[HSE06 on r2SCAN geometries] amorphous InGaZnO₄ generated with a cooling rate of 270 K/ps, O atom (bonded to 2 In and 1 Zn at 1.92 to 2.09 Å), quenched, defect-free, sample ID 5 (remark: such values missed their lab check; a learned potential made the glass): quadrupole coupling C_Q of ¹⁷O = 5.54 MHz